First-principles data

When a (001) film of Lu2ZrO5 (about 11 Å thick (on the ordered crystal's own axes), with La for the outermost Lu) is calculated with PBEsol, the ionization potential (IP) is 3.13 eV.